With r2SCAN+rVV10, we obtain for arsenic triselenide (space group C2/m) a lowest optical phonon frequency at Γ (imaginary shown as negative) of 45.10 cm^-1. With r2SCAN meta-GGA, we obtain for Heusler TiFe₂Sn (space group Fm3̄m) a lowest optical phonon frequency at Γ (imaginary shown as negative) of 239.6 cm^-1. With PET-OMat-S (machine-learned potential), we obtain for TaP (space group P-6m2) a lowest optical phonon frequency at Γ (imaginary shown as negative) of 337.2 cm^-1. With SevenNet-0 (machine-learned potential), we obtain for K₂AgF₃ (space group P3̄m1) a lowest optical phonon frequency at Γ (imaginary shown as negative) of 48.45 cm^-1. With DFT-LDA, we obtain for an isolated sheet of NiFePBr (uniaxial ΔL/L_0 = +1.6% along the in-plane direction orthogonal to a shortest lattice vector) a lowest optical phonon frequency at Γ (imaginary shown as negative) of 93.44 cm^-1. Calculations on Si₃C (space group R3m) (uniaxially strained by -2% along [0001]) with GFN1-xTB (tight binding) (remark: doubtful: it relaxed to a cell whose proportions differ from the given one's by over 8%) yield a lowest optical phonon frequency at Γ (imaginary shown as negative) of 126.2 cm^-1. Calculations on ZrTiC2 (space group R-3m) with r2SCAN meta-GGA yield a lowest optical phonon frequency at Γ (imaginary shown as negative) of 211.9 cm^-1. With SevenNet-l3i5 (machine-learned potential), we obtain for lithium bismuthate (space group R3̄c) a lowest optical phonon frequency at Γ (imaginary shown as negative) of -151.7 cm^-1. With DFT-LDA, we obtain for ordered Cd₀.₅Hg₀.₅S (space group P3m1) (biaxially strained by +1.6% in the (101̄0) plane) a lowest optical phonon frequency at Γ (imaginary shown as negative) of 30.59 cm^-1. With MEAM (force field), we obtain for Fe₃CoNi₂ (space group P4/mmm) a lowest optical phonon frequency at Γ (imaginary shown as negative) of 85.52 cm^-1. Calculations on Ba2ZrSnO6 (space group P4/mmm) with SevenNet-l3i5 (machine-learned potential) yield a lowest optical phonon frequency at Γ (imaginary shown as negative) of 79.42 cm^-1. With DFT (PBEsol), we obtain for tiemannite (mercury selenide) (biaxially strained by +3% in the (001) plane) a lowest optical phonon frequency at Γ (imaginary shown as negative) of 113.7 cm^-1. Calculations on fluorite-type cobalt disilicide (6 GPa) with PET-OMat-S (machine-learned potential) yield a lowest optical phonon frequency at Γ (imaginary shown as negative) of 333.4 cm^-1. Calculations on LiBiTi₂O₆ (space group P4/mmm) with MACE-MPA-0 (machine-learned potential) yield a lowest optical phonon frequency at Γ (imaginary shown as negative) of -250.1 cm^-1. With MACE-MPA-0 (machine-learned potential), we obtain for FeIr2Ni4Ge (space group P4/mmm) a lowest optical phonon frequency at Γ (imaginary shown as negative) of 71.33 cm^-1. With PET-OMAD-S (machine-learned potential), we obtain for SrCl2 (space group Pnnm) (on the lattice of CaCl2) a lowest optical phonon frequency at Γ (imaginary shown as negative) of -36.93 cm^-1. Calculations on Mg3CdO4 (space group Pm-3m) (+2% biaxial strain in the (110) plane, other dimensions held) with DFT (PBEsol) yield a lowest optical phonon frequency at Γ (imaginary shown as negative) of 133.0 cm^-1, an ε_∞ (isotropic average) of 4.053 and a static refractive index n(0) averaged over directions of 2.013. With PET-MAD-S 1.6 (machine-learned potential), we obtain for InGaAl3P5 (space group Imm2) a lowest optical phonon frequency at Γ (imaginary shown as negative) of 68.75 cm^-1. With GFN1-xTB (tight binding), we obtain for ordered Ge₀.₂₅Si₀.₇₅ (space group P4̄m2) a lowest optical phonon frequency at Γ (imaginary shown as negative) of 101.7 cm^-1. With DFT-LDA, we obtain for TiO2 (space group P42/nmc) (at 8 GPa) a lowest optical phonon frequency at Γ (imaginary shown as negative) of -106.8 cm^-1. With PET-OMAD-S (machine-learned potential), we obtain for wurtzite aluminum phosphide (uniaxially strained by +1% along [11̄00]) a lowest optical phonon frequency at Γ (imaginary shown as negative) of 95.94 cm^-1. With DFT (PBE), we obtain for Au₂Cu₂In₃Sn (space group Pmm2) a lowest optical phonon frequency at Γ (imaginary shown as negative) of 32.49 cm^-1. With PET-OMAD-S+D3(BJ) (machine-learned potential), we obtain for AlYO₃ (space group P3m1) (4 GPa) a lowest optical phonon frequency at Γ (imaginary shown as negative) of 154.1 cm^-1. Calculations on RuPd (space group P4/mmm) with DFT (PBEsol) yield a lowest optical phonon frequency at Γ (imaginary shown as negative) of 164.8 cm^-1. With DFT (PBE), we obtain for marcasite-type RuAs2 (space group Pnnm) (-1.5% uniaxial strain along [010]) a lowest optical phonon frequency at Γ (imaginary shown as negative) of 124.4 cm^-1. With PW91, we obtain for alpha-tungsten trioxide (space group P4/nmm) (uniaxially strained by +2.25% along [001]) a lowest optical phonon frequency at Γ (imaginary shown as negative) of -152.7 cm^-1. With RPBE, we obtain for PtCoAl4 (space group I422) a lowest optical phonon frequency at Γ (imaginary shown as negative) of 126.9 cm^-1. Calculations on Ca₃NBi (space group Pm3̄m) (in the unit cell of Sr₃NBi) with DFT (PBEsol) yield a lowest optical phonon frequency at Γ (imaginary shown as negative) of 50.56 cm^-1. With MACE-MPA-0 (machine-learned potential), we obtain for Ba3HfZr2O9 (space group Cmmm) a lowest optical phonon frequency at Γ (imaginary shown as negative) of 74.67 cm^-1. Calculations on CuSbSe2 (space group R-3m) with SevenNet-0 (machine-learned potential) yield a lowest optical phonon frequency at Γ (imaginary shown as negative) of -74.01 cm^-1. Calculations on Sc₂YAlO₆ (space group R3) with MACE-MPA-0+D3(BJ) (machine-learned potential) yield a lowest optical phonon frequency at Γ (imaginary shown as negative) of 160.4 cm^-1. Calculations on ordered GaTe₀.₅Se₀.₅ (space group R3m) (3 GPa) with PBEsol+D3(BJ) yield a lowest optical phonon frequency at Γ (imaginary shown as negative) of 48.87 cm^-1.